Simulation summary

| Compound | Symmetry | Case | Functional | Remark | Result |
|---|---|---|---|---|---|
| Ag3AsS4(110) | Pmn21, no. 31 | - | r²SCAN+rVV10 | perhaps lowered by a distortion | surface energy σ 0.29 J/m^2 |
| YPt2Zn4 | P42/mnm | - | DFT (r2SCAN) | - | volume 16.7 Å3/atom |
| Sr2MgAg2 | C2/c, no. 15 | - | DFT (r2SCAN) | - | r2SCAN electron-phonon resistivity at 300 K in the lowest-resistivity direction, including any SOC correction 18.87 μΩ-cm |
| ZnAl2O4 spinel | - | - | first-order quasi-harmonic phonons in HSE06 (with r²SCAN's k-mesh correction) | - | fraction of the positive contribution to thermal expansion canceled by modes with negative Grüneisen parameters at 300 K (HSE06) 0.00 % |
| CsMgH3 | R-3m, no. 166 | - | an independent-particle absorption spectrum (r²SCAN, shifted to HSE06's gap) | - | calculated absorption onset offset E_onset − E_g 0.76 eV; 589 nm birefringence 0.003; refractive index at 589 nm 1.86 |
| Mg3NiRh2(100) | Cmmm, no. 65 | NSP calculation | DFT-PBEsol | - | surface energy σ 1.65 J/m^2 |
| Th2Hg3Sn3(010) | Pmmm, no. 47 | - | DFT (r2SCAN) | - | surface energy σ 0.79 J/m^2 |
| HfRuGe(20-21) | P-62m, no. 189 | - | DFT (r2SCAN) | - | surface energy σ 2.01 J/m^2 |
| HfMo2 | P63/mmc | - | r²SCAN with spin-orbit coupling | - | E_inv (r2SCAN, negative for inverted bands) -0.92 eV |
| PbBrCl | Pnma | - | r²SCAN+rVV10 | - | D_calc 6.58 g cm⁻³; energy relative to competing phases -18 meV/atom; atomisation energy per atom 3.24 eV/atom |
| Pm2S3 | R-3c, no. 167 | - | Boltzmann equation in the hybrid HSE06 | - | off-diagonal share of the lattice thermal conductivity at 300 K in an HSE06 BTE calculation 3.91 %; max-to-min anisotropy ratio of the phonon thermal conductivity at 300 K from HSE06 BTE calculations 1.09; phonon thermal conductivity κ_ph at 300 K in the direction of poorest heat conduction, calculated with HSE06 3.97 W/m·K; average phonon linewidth as a percentage of frequency at 300 K from a BTE calculation at the HSE06 level 2.21 %; HSE06-BTE ⟨κ_l⟩ at 300 K 4.09 W/m·K |
| Re2SeS3 | P-1, no. 2 | - | r²SCAN+rVV10 | - | κ-weighted median phonon MFP (r2SCAN, BTE, 300 K) 206.8 nm; isotope-pure κ_ph at T = 300 K, averaged over directions (BTE, r2SCAN) 36.68 W/m·K; four-phonon contribution to the total scattering rate of heat-carrying phonons at 300 K (BTE, r2SCAN) 1.6 % |
| Ag2InGaO4 | P2/m, no. 10 | - | hybrid DFT (HSE06) | - | ΔE_f -1.15 eV/atom |
| Y4C5 | Pbam, no. 55 | - | r²SCAN+rVV10 | - | net spin moment 0.00 μB per atom |
| Sc2Si(210) | Pnma, no. 62 | - | r²SCAN+rVV10 | - | surface energy σ 1.59 J/m^2 |
| Sc6FeTe2 | P-62m, no. 189 | - | DFT (r2SCAN) | - | G-modulus 42 GPa; modulus of elasticity 106 GPa |